DFT results

- MgCd3Zn2S6 [P31m, trigonal], (10-10) surface plane, 6.0 Å thick layer: EV93 ionization energy 5.91 eV